First-principles data

When the reaction SiH2Cl* → SiHCl* + H* (decomposition of an adsorbed fragment; the group's H moves to a surface Si atom that is two bonds from its site, and its Si atom bonds to a surface Si atom that is two bonds from its site) at the two atoms of one dimer (Si-SiH2Cl and Si-Cl) on otherwise clean Si (001)-2×1 surface with −3.0% in-plane lattice strain (A = 2.22 nm² per surface cell) is calculated with transition-state theory on rev-vdW-DF2//r2SCAN+rVV10 (remark: r2SCAN+rVV10 missed its lab check on barriers; a state with two lone dangling bonds may have a lower, spin-polarized form; the saddle may be that of another motion), the log10 of the rate constant of crossing the barrier in s⁻¹ (400 °C) is 4.8, the log10 of the rate constant of crossing the barrier in s⁻¹ (600 °C) is 6.6, the log10 of the rate constant of crossing the barrier in s⁻¹ (800 °C) is 7.6 and the log10 of the rate constant of crossing the barrier in s⁻¹ (1000 °C) is 8.4.
When the reaction O-H* + SiH3Me → O-SiH2Me* + H2 (first ligand exchange) on amorphous SiO2 with a surface OH density of 4.1 nm⁻² (in-plane supercell area of 1.45 nm²) is calculated with transition-state theory on HSE06-D3(BJ)//r2SCAN+rVV10 with a ωB97M-V cluster correction (remark: r2SCAN+rVV10 missed its lab check on barriers; one patch of a glass that a learned potential made), the log10 of the rate constant of crossing the barrier in s⁻¹ (from the adsorbed state, 300 °C) is -3.5 and the log10 of the rate constant of crossing the barrier in s⁻¹ (from the adsorbed state, 400 °C) is -1.3.
We ran transition-state theory on RPBE//r2SCAN+rVV10 on the reaction AsH3(g) → AsH2* + H* (dissociative adsorption) at the two atoms of one dimer (bare Si and bare Si) on clean Si(001)-2x1, one Ge in the nearest non-bonded like site of the top layer (A = 2.36 nm² per surface cell) (remark: r2SCAN+rVV10 missed its lab check on barriers) and found that its log10 of the rate constant of crossing the barrier in s⁻¹ (from the adsorbed state, 800 °C) is 10.5.